First-principles data

HBr-adsorbed Cu₂O(111) (surface density 4.8 HBr nm⁻², no preadsorbed species), 1.24 nm² supercell
functional: r²SCAN+rVV10
remark: a rebuilt layer, which a real surface needn't reach; from a provisional projection
mean ICOHP of the intact back bonds to Cu before the modification (surface O bonded to 1 H of the added atoms): -3.27 eV
mean ICOHP of the intact back bonds to Cu after the modification (surface O bonded to 1 H of the added atoms): -2.61 eV